Calculated properties

| Compound | Symmetry | System | Functional | Remark | Result |
|---|---|---|---|---|---|
| PtAgCu2 intermetallic | Pmm2, No. 25 | (110) slab, film 8.8 angstroms in thickness | PBEsol | doubtful | DOS within ~0.2 eV of E_F 0.426 states/eV per atom |
| PtPd3Ni2Si3 | Amm2 | (010) surface, 5.3 Å film | PBE | - | DOS within ~0.2 eV of E_F 0.349 states/eV per atom |
| B2 MgY | Pm-3m | (110) surface, 13.4 Å film | PBE | - | DOS within ~0.2 eV of E_F 1.271 states/eV per atom |
| Ni2InSn intermetallic | Fm-3m, No. 225 | (110) slab, film 6.7 angstroms in thickness | PBE | - | DOS within ~0.2 eV of E_F 0.591 states/eV per atom |
| hexagonal TaSi2 | - | - | PBE | - | DOS within ~0.2 eV of E_F 0.331 states/eV per atom |
| CoAuSi2 | Pmn21 | - | PBEsol | - | DOS within ~0.2 eV of E_F 0.360 states/eV per atom |
| zirconium tungsten carbide ZrWC2 | P-6m2, No. 187 | (11-20) slab, film 6.1 angstroms in thickness | PBEsol | doubtful | DOS within ~0.2 eV of E_F 0.377 states/eV per atom |
| Ni2AsI | - | (11-20)-oriented film, ~8 Å thick, indexed on the ordered crystal's axes | LDA | - | DOS within ~0.2 eV of E_F 0.626 states/eV per atom |
| strontium tin phosphide SrSnP | P4/nmm, No. 129 | (100) slab, film 4.3 angstroms in thickness | r2SCAN | - | DOS within ~0.2 eV of E_F 0.310 states/eV per atom |
| CoRhAl2 intermetallic | P4/mmm, No. 123 | - | PBE | - | DOS within ~0.2 eV of E_F 0.332 states/eV per atom; Fermi velocity averaged over the Fermi surface 3.755 10⁵ m/s; spin polarization around the Fermi energy 33.28 %; highest spin moment of any atom 0.327 Bohr magnetons |
| Au | - | (111)-oriented film, t ≈ 12 Å, outermost Au atoms replaced with Ag | PBEsol | - | DOS within ~0.2 eV of E_F 0.290 states/eV per atom |
| ScHf3 intermetallic | P6_3/mmc, No. 194 | - | revPBE | - | DOS within ~0.2 eV of E_F 0.732 states/eV per atom |
| B11 ZrAg | P4/nmm, No. 129 | (110) slab, film 4.9 angstroms in thickness | PBEsol | - | DOS within ~0.2 eV of E_F 1.099 states/eV per atom |
| Mn3Ir | P63/mmc | (10-10) surface, 4.4 Å film | revPBE | doubtful | DOS within ~0.2 eV of E_F 1.421 states/eV per atom |
| TiIrSi2 | Pmn21 | (100) surface, 3.9 Å film | r2SCAN | - | DOS within ~0.2 eV of E_F 0.878 states/eV per atom |
| rock-salt TiN | Fm-3m, No. 225 | (001) slab, film 12.6 angstroms in thickness | LDA | - | DOS within ~0.2 eV of E_F 0.342 states/eV per atom |